Simulation summary

r2SCAN gives PdAu2Zn4 (Cmmm) a bulk modulus B of 121 GPa.

r2SCAN gives monoclinic strontium yttrium hafnium oxide Sr2YHfO6 (No. 14) a bulk modulus B of 129 GPa.

r2SCAN gives TaNb4Zn (P4/mmm) a bulk modulus B of 172 GPa.

r²SCAN+rVV10 gives tetragonal silver mercury indium sulfide AgHg2InS4 (No. 121) a bulk modulus B of 62 GPa.

r2SCAN gives tetragonal La4AuZn3 intermetallic (No. 123) a bulk modulus B of 54 GPa.

r2SCAN gives tetragonal MgRh4Sn6 intermetallic (No. 121) a bulk modulus B of 118 GPa.

r2SCAN gives monoclinic copper germanide Cu5Ge (No. 12) a bulk modulus B of 151 GPa.

r2SCAN predicts that tetragonal tantalum niobium arsenide TaNb2As (No. 82) has a bulk modulus B of 203 GPa.